Simulation summary

Task: estimate the PBE result for a 2D slab of Hf3ZrSe8.
Answer: heat of formation -1.35 eV per atom

Task: estimate the PBE result for the (11-20) surface of RuNi [R-3m] (5.2 Å film).
Answer: work function Φ 4.55 eV

Q: What does r2SCAN give for a 2D slab of W2MoS3Se3?
A: The calculated widest DOS gap near the Fermi level EF is 1.863 eV and the calculated highest occupied to lowest unoccupied eigenvalue gap is 1.863 eV.

Q: What does PBE+D3(BJ) give for SnPt2Se6 [No. 148]?
A: The volumetric mass density is 8.405 g/cm3, the average nearest-neighbor distance is 2.550 Å, the unit-cell edge length a is 6.588 Å, the c is 15.50 Å, the mean bond length at the Pt site for 6-fold coordination is 2.534 Å and the mean bond length at the Sn site for 6-fold coordination is 2.722 Å.